First-principles data

Q: What does r2SCAN give for cubic V6SnSb (space group Pm-3)?
A: The volume is 15 Å³ per atom.

Task: estimate the r²SCAN+rVV10 result for hexagonal Ba2PtAuAs2 (space group P-6m2).
Answer: unscreened plasma energy of free electrons 3.35 eV, least unscreened plasma energy over polarisations 0.26 eV, lowest plasmon 11.67 eV, sunlight absorbed by an opaque piece 57 %, daylight through a 10 nm film 46 % and width of hyperbolic range 0.32 eV

Q: What does r2SCAN give for rhombohedral La3Ni2RhPt6 (space group R-3m)?
A: The calculated band gap with spin-orbit coupling is 0.00 eV.

Task: estimate the r2SCAN result for tetragonal MgHfCo2 (space group P4/mmm).
Answer: states at Fermi level with spin-orbit coupling 0.29 per eV per atom and cohesive energy with spin-orbit coupling 4.41 eV/atom

Task: estimate the r2SCAN result for trigonal Ti3NbGa2C2 (space group P3m1).
Answer: unscreened plasma energy of free electrons 3.05 eV, least unscreened plasma energy over polarisations 2.29 eV, lowest plasmon 17.00 eV, sunlight absorbed by an opaque piece 48 %, daylight through a 10 nm film 23 % and width of hyperbolic range 0.00 eV

Task: estimate the r2SCAN result for Sr2Rh3AgSb4 (space group P-4m2).
Answer: wavelength (dip in reflectance) 420 nm and reflectance (dip in reflectance) 25 %

Task: estimate the r²SCAN+U result for Ba2CuFe2F14 (space group C2/c) (remark: elastically unstable).
Answer: elastic constant (C46) 1.4 GPa

Q: What does r²SCAN+rVV10 give for K2MgZrSe4 (space group P2/m)?
A: The energy above hull is 0.0 meV/atom, the cohesive energy is 4.12 eV/atom and the density is 4.09 g/cm³.

Task: estimate the r²SCAN+rVV10 result for orthorhombic Rb3PtO2 (space group Pnnm).
Answer: electron mass (along a) 12 m_e and electron mass (along c) 19 m_e

Q: What does r2SCAN give for Y4Ni3C5 (space group C2/m)?
A: The reflectance (450 nm) is 38 %, the reflectance (550 nm) is 41 %, the reflectance (633 nm) is 47 % and the reflectance (650 nm) is 48 %.

Task: estimate the r2SCAN result for AgAu2Zn8 (space group Immm).
Answer: plasma frequency 7.09 eV, rms Fermi velocity 11.9 ×10⁵ m/s, resistivity times mean free path 12.1 ×10⁻¹⁶ Ω m², lowest plasma frequency 6.46 eV, highest plasma frequency 7.66 eV and resistivity times mean free path along best axis 11.1 ×10⁻¹⁶ Ω m²

Task: estimate the GW (G0W0@r²SCAN) result for trigonal LaPtSbO6 (space group P312).
Answer: calculated least direct gap 4.67 eV, quasiparticle weight at valence top 0.77, quasiparticle weight at conduction bottom 0.79, calculated band gap with spin-orbit coupling 4.42 eV and calculated least direct gap with spin-orbit coupling 4.45 eV

Task: estimate the r2SCAN result for Ta2NbSe4 (space group C2/m).
Answer: states at the Fermi level per eV per atom of its element (Ta 5d) 0.69, states at the Fermi level per eV per atom of its element (Nb 4d) 0.75 and states at the Fermi level per eV per atom of its element (Se 4p) 0.11

Task: estimate the r²SCAN+rVV10 result for orthorhombic CH5FO4PSc (space group P212121).
Answer: field gradient Vzz (Sc) 2.38 ×10²¹ V/m², field gradient's asymmetry (Sc) 0.71, quadrupole coupling size (Sc) 12.7 MHz, highest NQR line (Sc) 2.57 MHz, field gradient Vzz (C) 0.27 ×10²¹ V/m² and field gradient's asymmetry (C) 0.52

Q: What does r2SCAN give for monoclinic Li3ZnGa (space group P21/m)?
A: The resistivity times mean free path along worst axis is 26.9 ×10⁻¹⁶ Ω m².

Task: estimate the r2SCAN result for CeEuPt2Ge4 (space group Amm2).
Answer: mean Bader charge (Ce) 1.58 e, mean Bader charge (Eu) 1.41 e, mean Bader charge (Pt) -1.27 e and mean Bader charge (Ge) -0.11 e

Task: estimate the r2SCAN result for Ni12Al3Si (space group P4/mmm).
Answer: resistivity times mean free path along worst axis 18.4 ×10⁻¹⁶ Ω m² and spin polarisation of current 13 %

Task: estimate the r2SCAN result for orthorhombic Sc12Cu5In (space group Immm).
Answer: states at the Fermi level 0.71 per eV per atom

Q: What does r2SCAN give for orthorhombic Y3Ni2Sn7 (space group Cmmm)?
A: The interband ε2 (3 eV) is 15 and the interband ε2 (5 eV) is 8.3.

Q: What does r²SCAN+rVV10 give for triclinic C13H11NO5 (space group P-1)?
A: The elastic constant (C44) is 2.8 GPa, the elastic constant (C55) is 3.9 GPa, the elastic constant (C66) is 2.8 GPa, the elastic constant (C14) is 1.7 GPa, the elastic constant (C15) is 1.7 GPa and the elastic constant (C16) is 0.8 GPa.

Task: estimate the r2SCAN result for monoclinic Ag2ZnGa5 (space group C2/m).
Answer: electrons per atom (filled shells, Ga 4p) 2.2 and band centre from the Fermi level (filled shells, Ga 4p) -4.08 eV

Task: estimate the r2SCAN result for V3Fe3C (space group Fd-3m).
Answer: field gradient Vzz (V) -4.38 ×10²¹ V/m², field gradient's asymmetry (V) 0.56, quadrupole coupling size (V) 5.51 MHz, highest NQR line (V) 1.14 MHz and field gradient Vzz (C) -0.02 ×10²¹ V/m²

Task: estimate the r²SCAN+rVV10 result for monoclinic NiPdS4 (space group C2/c).
Answer: field gradient Vzz (Ni) -15.3 ×10²¹ V/m², field gradient's asymmetry (Ni) 0.18, quadrupole coupling size (Ni) 59.8 MHz and highest NQR line (Ni) 30.1 MHz

Task: estimate the r2SCAN result for orthorhombic TiRu6Si5 (space group Cmmm).
Answer: colour CIELAB (L*) 73, colour CIELAB (a*) 0.00, colour CIELAB (b*) -5 and colour CIELAB (C*) 5